Calculated properties

With rev-vdW-DF2, we obtain for CoH(PF3) adsorbed on the Al/Co termination of CoAl(110) (remark: a ligand is bound by another atom than usual; the program warned about an electronic state; some starts fell apart, so it may be short-lived) a shortest bond from adsorbate Co to surface Al of 2.29 Å, a shortest bond from adsorbate Co to surface Co of 2.41 Å, a shortest bond from adsorbate P to surface Co of 2.02 Å, a shortest bond from adsorbate H to surface Co of 1.59 Å, a longest F-P bond length within the adsorbate of 1.69 Å and a Co-F bond length within the adsorbate of 2.13 Å.